Computed values

r²SCAN gives tetragonal Sr$_2$MgPt$_4$Zn$_3$ (space group P$\bar{4}$m2) a quadrupole coupling size (Mg) of 2.18 MHz and a highest NQR line (Mg) of 0.654 MHz.
HSE predicts that BaMnTeO6 (space group P312) has a calculated band gap of 4.21 eV.
r²SCAN predicts that orthorhombic Mg$_3$Pd$_2$As$_2$ (space group Pbcm) has a states at the Fermi level per eV per atom of its element (Pd 4d) of 0.14, a states at the Fermi level per eV per atom of its element (As 4s) of 0.015 and a states at the Fermi level per eV per atom of its element (As 4p) of 0.24.
r²SCAN predicts that ZnTiAs2O6 (space group Cm) has an energy above hull of 76 meV/atom, a cohesive energy of 4.80 eV/atom and a density of 4.37 g/cm³.
r²SCAN predicts that cubic TiTaMn$_4$ (space group F$\bar{4}$3m) has an interband ε2 (0.5 eV) of 79, an interband ε2 (0.75 eV) of 58, an interband ε2 (1 eV) of 47, an interband ε2 (1.25 eV) of 41, an interband ε2 (1.5 eV) of 38 and an interband ε2 (2 eV) of 31.
r2SCAN+rVV10 gives orthorhombic BaMgSe$_2$ (space group Cmcm) (remark: elastically unstable) a density of 4.52 g/cm³.
r²SCAN predicts that Zr6IrN (space group P-1) has a bulk modulus of 127 GPa.
r²SCAN predicts that monoclinic AcOsSi$_2$ (space group P2$_1$/m) has a unscreened plasma energy of free electrons of 3.29 eV, a least unscreened plasma energy over polarisations of 2.87 eV, a lowest plasmon of 14.71 eV, a sunlight absorbed by an opaque piece of 53 %, a daylight through a 10 nm film of 29 % and a width of hyperbolic range of 0.00 eV.
r2SCAN+rVV10 gives tetragonal VSeI (space group I$\bar{4}$m2) an electrons per atom (filled shells, V 3d) of 3.7, a band centre from the valence band top (filled shells, V 3d) of -1.68 eV, an electrons per atom (filled shells, Se 4p) of 4.5, a band centre from the valence band top (filled shells, Se 4p) of -2.82 eV, an electrons per atom (filled shells, I 5p) of 5.3 and a band centre from the valence band top (filled shells, I 5p) of -3.10 eV.
r²SCAN gives tetragonal Ag$_6$InSb (space group P4/mmm) a quadrupole coupling size (Sb) of 37.2 MHz and a highest NQR line (Sb) of 11.1 MHz.
r²SCAN gives tetragonal SrFeGe$_3$ (space group I4mm) (remark: metallic, and in good metals electrons carry most of the heat) a bulk over shear modulus of 1.84, a longitudinal sound speed of 4.45 km/s, a transverse sound speed of 2.50 km/s, a mean sound speed of 2.78 km/s, a Debye temperature of 305 K and a minimum lattice thermal conductivity of 0.72 W/(m K).
r²SCAN gives trigonal Pt$_2$ZnIn$_2$ (space group P$\bar{3}$m1) a colour CIELAB (L*) of 73, a colour CIELAB (a*) of -4, a colour CIELAB (b*) of -9 and a colour CIELAB (C*) of 10.
r²SCAN predicts that Ca3Pt2Zn9 (space group Immm) has a volume of 17.9 Å³/atom.
r²SCAN gives tetragonal Hf$_3$ZrMn$_2$ (space group P4/mmm) a colour CIELAB (L*) of 79, a colour CIELAB (a*) of 2, a colour CIELAB (b*) of 4 and a colour CIELAB (C*) of 5.
r²SCAN predicts that YScPt2Sb2 (space group Pm) has a r2SCAN gap without the coupling of 0.68 eV.
r²SCAN predicts that BaLaPd2Ga2 (space group P-3m1) has an electrons per atom (filled shells, Pd 4d) of 9.3, a band centre from the Fermi level (filled shells, Pd 4d) of -3.21 eV, an electrons per atom (filled shells, Ga 4s) of 1.4, a band centre from the Fermi level (filled shells, Ga 4s) of -6.24 eV, an electrons per atom (filled shells, Ga 4p) of 2.2 and a band centre from the Fermi level (filled shells, Ga 4p) of -2.00 eV.
r²SCAN gives hexagonal Ca$_2$Ir$_7$Al$_{12}$ (space group P$\bar{6}$) a volume of 16.3 Å³/atom.
r²SCAN gives monoclinic Ti$_5$Nb$_2$ (space group C2/c) a unscreened plasma energy of free electrons of 2.73 eV, a least unscreened plasma energy over polarisations of 2.64 eV, a lowest plasmon of 9.93 eV, a plasmonic quality −ε1/ε2 at 633 nm of 0.08, a sunlight absorbed by an opaque piece of 37 % and a daylight through a 10 nm film of 17 %.
r²SCAN gives trigonal Li$_2$CaNiH$_8$ (space group P$\bar{3}$m1) a calculated least direct gap of 2.15 eV.
r2SCAN+rVV10 predicts that BaZnSnS4 (space group Fdd2) has a formation energy of -1.25 eV/atom.
r²SCAN gives tetragonal CeCoGe (space group P4/nmm) a bulk modulus of 70 GPa.
r²SCAN predicts that orthorhombic TaV$_2$W$_3$Mo$_6$ (space group Cmmm) has a mean Bader charge (Ta) of 0.25 e, a mean Bader charge (V) of 0.57 e, a mean Bader charge (W) of -0.10 e and a mean Bader charge (Mo) of -0.18 e.
r²SCAN gives monoclinic Pd$_5$Si (space group Cm) a formation energy of -0.35 eV/atom.
r2SCAN shifted to the HSE06 gap + spin-orbit coupling predicts that hexagonal RbLuTe$_2$ (space group P6$_3$/mmc) has a refractive index at 589 nm (across c) of 2.83 and a refractive index at 589 nm (along c) of 2.59.